DFT results

[harmonic transition-state theory on r²SCAN+rVV10//rev-vdW-DF2] reaction Rh(C2H4)2(acac)* → Rh(C2H4)2* + acac* on Rh(111) precovered with 10.2 O per nm², 1.57 nm² cell, acac: acetylacetonate (remark: the same calculation in rev-vdW-DF2 missed its lab check on clean surfaces' barriers; the energy of spin polarization is rev-vdW-DF2's; includes a transfer of charge that depends on the cell, and is probably overstated; the slab's lower magnetic state isn't used; may be too fast, as any rise to the separated fragments isn't counted): log10(kf/s⁻¹) at 200 °C = -5.0, log10(kf/s⁻¹) at 300 °C = -1.7, log10(kf/s⁻¹) at 400 °C = 0.6
[harmonic transition-state theory on r²SCAN+rVV10//rev-vdW-DF2] H-transfer step from adsorbed CH₂CHCHCH₂ to the Ir(100) surface, CH₂CHCHCH₂* → CH₂CHCHCH* + H* (remark: the same calculation in rev-vdW-DF2 missed its lab check on barriers): log10(kf/s⁻¹) at 200 °C = 10.5, log10(kf/s⁻¹) at 300 °C = 10.8, log10(kf/s⁻¹) at 400 °C = 11.1, log10 kb (s⁻¹ per site, unit coverages) at 300 °C = 6.5, reactive sticking coefficient at 300 °C (log10) = 0.0
[harmonic transition-state theory on RPBE//rev-vdW-DF2] loss of the cyclo-CH₂CHCHCHCHCH ligand from Ru(cyclo-CH₂CHCHCHCHCH)(CO)₃* to the Ru(10-11) surface, leaving Ru(CO)₃* (remark: an adsorbate's ring lies on the surface, and has nearly left its metal; the barrier may be too low, as DFT didn't follow the whole path; the barrier may be far too high, as the path may not begin at the reactant's lowest pose): log10(kf/s⁻¹) at 200 °C = 9.5, log10(kf/s⁻¹) at 300 °C = 10.2, log10(kf/s⁻¹) at 400 °C = 10.7